DFT results

PBEsol gives Mg4SiGeO8 (F-43m, No. 216) a transverse elastic wave velocity in the polycrystal of 5.209 km/s, a Debye temperature derived from elastic moduli of 804.7 K and a highest phonon frequency at q = 0 for the cell used in the calculation of 779.8 1/cm.
MACE-MPA-0 (machine-learned potential) predicts that Ni2NbTa (Imma, No. 74) has a transverse elastic wave velocity in the polycrystal of 2.260 km/s and a Debye temperature derived from elastic moduli of 309.3 K.
SevenNet-l3i5 (machine-learned potential) predicts that Ca2Sr2SiGe (Imma, No. 74) has a transverse elastic wave velocity in the polycrystal of 2.159 km/s and a Debye temperature derived from elastic moduli of 226.5 K.
SevenNet-0 (machine-learned potential) predicts that BaCa3Co2Na2N2 (Fmmm) has a transverse elastic wave velocity in the polycrystal of 2.525 km/s and a Debye temperature derived from elastic moduli of 301.7 K.
PBEsol gives Fe3Ge2 (R-3m) a transverse elastic wave velocity in the polycrystal of 3.224 km/s and a Debye temperature derived from elastic moduli of 455.9 K.
PET-MAD-S 1.6 (machine-learned potential) predicts that Sn4Ca4SrBa3 (Pm, No. 6) has a transverse elastic wave velocity in the polycrystal of 2.045 km/s and a Debye temperature derived from elastic moduli of 202.5 K.
PBEsol predicts that Au2Zr5HfN2 (I4/mmm, No. 139) has a transverse elastic wave velocity in the polycrystal of 2.813 km/s and a Debye temperature derived from elastic moduli of 363.3 K.
PBEsol predicts that AlGa2AsTeS2 (Cm, No. 8) has a transverse elastic wave velocity in the polycrystal of 2.366 km/s and a Debye temperature derived from elastic moduli of 272.4 K.